Calculated properties

Task: estimate the r2SCAN+rVV10 result for one Cs atom on a free-standing pristine PtSe2 monolayer with the octahedral 1T structure (remark: this method missed its lab check; may not be converged).
Answer: saddle-point energy for passing through, measured from the free-atom limit 4.16 eV and transition-state energy of through-layer migration, bulk cesium as reference 4.94 eV

Task: estimate the DD-PBE0 on HSE06 geometries result for C_{O}–C_{O} in quartz (silicon dioxide) (space group P3221) (charge +1, spin 1/2, about C1 symmetry, nucleus: O with 2 Si at 1.57 to 1.64 Å, 2.98 Å from the atom with the most spin) (remark: this charge is never the stable one).
Answer: isotropic part of the ¹⁷O hyperfine tensor -4.35 MHz, anisotropic ¹⁷O hyperfine coupling constant b (A∥ = a + 2b) -5.87 MHz, quadrupolar coupling constant χ of oxygen-17 -5.29 MHz and spin-up minus spin-down electron count in the atom's Voronoi cell 0.030 electrons

Q: What does rev-vdW-DF2//r2SCAN+rVV10 give for SiH2(NEt2)2 adsorbed on hydroxylated bixbyite Y2O3(111), with 3.1 bridging OH per nm² (undissociated, 0.52 molecules/nm²) (remark: not checked against measurements)?
A: The adsorbate binding energy E_b (more negative = stronger binding) is -1.63 eV.

Q: What does HSE06 on r2SCAN geometries give for an In atom (bonded to 6 O; 3.82 Å from the defect) at an O vacancy (charge 0; the missing O was bonded to 2 In and 1 Zn; nearest metals In at 1.6 Å, In at 1.7 Å, Zn at 2.2 Å, Ga at 3.2 Å and Zn at 3.3 Å) in amorphous InGaZnO4 of low density (5.24 g/cm³) (remark: such values missed their lab check, which had only other elements; a learned potential made the glass)?
A: The ¹¹⁵In NQCC (C_Q) is 93 MHz.

Task: estimate the HSE06 result for Zn on Si's site in Si2ON2 (space group Cmc21).
Answer: zero-phonon line (ZPL) for electron capture at q = -1 4.70 eV, Franck–Condon relaxation energy on electron trapping by the -1 charge state 1.01 eV, mean phonon energy of the q → q − 1 electron-capture transition with q = -1 98 meV, lower limit on the Huang–Rhys factor for electron capture by a center of charge -1 10.4, classical energy barrier to non-radiative electron capture by the defect in charge state -1 3.36 eV and PL band maximum ħω_max for radiative capture of a CBM electron in charge state -1 3.69 eV

Q: What does r2SCAN+rVV10 give for lutetium-doped Hf0.5Zr0.5O2 in the polar Pca2_1 phase, Lu on 12.5% of cation sites with compensating V_O on 3.12% of O sites (zero stress, single Hf14Zr14Lu4O62 SQS, lowest-energy unconstrained switching path found, 32 f.u. reversed)?
A: The transition-state volume per cation is 33.87 Å3 and the theoretical band gap (at the transition state) is 4.21 eV.

Q: What does ωB97M-V//ωB97X-D3(BJ) give for gaseous H11Si6 (SMILES [SiH]1[SiH2][SiH2][SiH2][SiH2][SiH2]1) (remark: not checked against measurements)?
A: The adiabatic ionisation potential (AIP) is 6.40 eV.

Task: estimate the ωB97M-V/C-PCM//B3LYP-D4 result for the wet-etch step in which aqueous HF2⁻ and NH4⁺ together break the Ta-O bond of the Ta2O5 model TaO(OH)2-OTaO(OH)2 (explicit solvation by 3 extra waters, 1 molar etchant in preassociated form, bond from metal to entering group formed first) (remark: this method missed its lab check; includes the metal's uptake of water; the metal may hold too few waters; forms with a further bridge, which can be much lower, were left out).
Answer: ΔG of INT3 vs. separated reactants (bond intact, new ligand other than H2O on the metal, 25 °C) -170.1 kJ mol⁻¹ and Gibbs free energy of the product complex relative to the separated reactants at 25 °C -130.0 kJ mol⁻¹

Q: What does RPBE give for Ti substituting for Ru at the coincidence interface of RuAl(110) with Ti-terminated TiN(111) (Γ = 1/1.64 atoms/nm², 13:21 interface supercell, twisted by 11.3°, TiN lattice strained 1.7% and -1.2%) (remark: not checked against measurements; an idealized interface, with no sites tried inside the TiN)?
A: The energy change on moving the solute from a substitutional site in bulk RuAl to the most stable segregation site is -0.01 eV.

Q: What does rev-vdW-DF2 give for CH3NCHC(CH2)OH* -> CH3NCHC(CH2)O* + H* on δ-Ni2Si(100) with Ni termination, in the b < a < c setting (remark: this method missed its lab check)?
A: The activation energy from the adsorbed reactant is 0.83 eV and the apparent activation barrier, referenced to the gas-phase reactant is -1.23 eV.

Q: What does rev-vdW-DF2//r2SCAN+rVV10 give for the removal of one surface atom as SiH4(g) on Si(110), each top Si atom capped by one H, after adsorption of 1.6 H nm⁻² (1.25 nm² supercell) (remark: not checked against measurements; a rebuilt layer, which a real surface needn't reach; an upper bound)?
A: The lowest removal energy found among the sites, with any ligands supplied by the surface is 2.20 eV.

Task: estimate the rev-vdW-DF2 result for C2H4 adsorbed on Mo(110).
Answer: change in zero-point vibrational energy (ZPVE) upon adsorption -0.03 eV, Bader charge on the adsorbate (net) -0.78 e, work function shift on adsorption at 1 adsorbate per 1.12 nm² -0.37 eV and upper end of the adsorbate's harmonic vibrational spectrum 2987 1/cm

Q: What does B2GP-PLYP-D3(BJ)//ωB97X-D3(BJ) give for the C2H4⁺ + W(CO)4 + 2e⁻ fragmentation channel of gas-phase W(C2H4)(CO)4 under electron impact (remark: not checked against measurements)?
A: The reaction threshold energy from thermochemistry at 0 K is 12.07 eV.

Q: What does rev-vdW-DF2 give for SiF3I adsorbate on the silicon-terminated (111) face of TiSi2 in the C54 structure (remark: this method missed its lab check)?
A: The adsorption energy ΔE_ads (exothermic negative) is -0.32 eV and the formation energy relative to HF(g), SiH4(g), HI(g) and H2(g) is -4.75 eV.

Q: What does LDA give for Zn-Sn co-doped wurtzite GaN with 12.5% Zn and 12.5% Sn on the cation sites (zero external stress, random alloy modelled by one Ga36Zn6Sn6N48 SQS) (remark: not checked against measurements)?
A: The kt² is 2.3 %.

Task: estimate the HSE06 on r2SCAN geometries result for an O atom (bonded to 2 Ga and 1 Zn; 3.02 Å from the defect) at an O vacancy holding one H (charge -1; as H on metal; the missing O was bonded to 2 In and 2 Zn; nearest metals Zn at 1.5 Å, Zn at 2.1 Å, In at 2.5 Å, In at 2.5 Å and In at 2.9 Å) in amorphous In-Ga-Zn oxide (In:Ga:Zn = 2:1:1) (remark: such values missed their lab check; a learned potential made the glass; it may ionize in a larger cell; metals trap two of the electrons, and in HSE06 such forms are almost never as stable as charge +1; includes a lasting rearrangement of the glass).
Answer: ¹⁷O NMR quadrupolar coupling parameter C_Q 2.85 MHz

Q: What does rev-vdW-DF2 give for CF3C(O)CC(CF3)O on Ir(111) (remark: this method missed its lab check)?
A: The formation energy relative to H2O(g), CH4(g), HF(g) and H2(g) is 8.97 eV.

Task: estimate the HSE06 on r2SCAN+rVV10 geometries result for wurtzite-phase GaN (biaxially strained (-3%) (0001) film, coherent polarization reversal through the layered hexagonal phase).
Answer: theoretical band gap (at the transition state) 2.85 eV

Q: What does r2SCAN+rVV10 on rescaled rev-vdW-DF2 geometries give for Ag substituting for one Rh atom at a depth of 3.7 Å in Rh(100) (remark: the same calculation in rev-vdW-DF2 missed its lab check on pure metals)?
A: The E_sub (Ag replacing Rh, solid Ag and Rh as references) is 1.11 eV.

Q: What does HSE06-D3(BJ)//r2SCAN+rVV10 give for the reaction Hf(C2H5)2* + F* + C2H6(g) → Hf(C2H5)3* + HF(g) at a top Hf atom (originally bonded to 5 F and 1 O) on amorphous HfO2 surface with an F coverage of 6.7 nm⁻² (1.19 nm² supercell) (remark: not checked against measurements; a state may be metastable; one patch of a glass that a learned potential made; the surface is metastable, as it has a lower form)?
A: The ligand-uptake reaction energy is 2.67 eV.

Task: estimate the PBEsol on r2SCAN+rVV10 geometries result for Mo in place of Nb at the 180° domain wall on (11-20) in R3c LiNbO3 (the Y wall, charge +1, defect at (0.5, 0.5, 0.5) of the non-polar parent's rhombohedral cell, one defect per 82 Å² of wall) (remark: not checked against measurements; uncorrected for its images' field, which can attract the wall).
Answer: E_b to the domain wall (positive if attractive) 0.025 eV and absolute value of the defect energy difference between the two domains 0.003 eV

Q: What does a collision-limit estimate on ωB97M-V//PBE0-D3(BJ) give for the gas-phase reaction AlH2Et → AlH2 + Et (remark: not checked against measurements)?
A: The upper-bound log10 k(p→∞) at 200 °C, with k in s⁻¹ is -17.5, the upper-bound log10 k(p→∞) at 300 °C, with k in s⁻¹ is -11.2 and the upper-bound log10 k(p→∞) at 400 °C, with k in s⁻¹ is -6.8.

Q: What does ωB97X-D3(BJ) give for gaseous TiCl2(NH3)⁻ (doublet, anion of: amminedichlorotitanium) (remark: a ground state's spin is unsure)?
A: The Ti Hirshfeld charge is -0.08 e, the least positive chlorine partial atomic charge (Hirshfeld) is -0.38 e, the max. Hirshfeld charge on one Cl atom is -0.36 e, the net Hirshfeld charge on coordinated NH₃ is -0.18 e, the Ti Hirshfeld spin population is 1.44 and the lowest integrated spin density on a single Cl atom (Hirshfeld partitioning) is 0.00.

Task: estimate the r2SCAN+rVV10 result for the reaction Ru(EtCp)2 → C14H17Ru* + H* (by C-H scission; Ru(EtCp)2 = bis(ethylcyclopentadienyl)ruthenium) on bare Cu(111) surface (surface cell area 0.88 nm²) (remark: not checked against measurements).
Answer: energy of the adsorbed products relative to the separated reactants -1.02 eV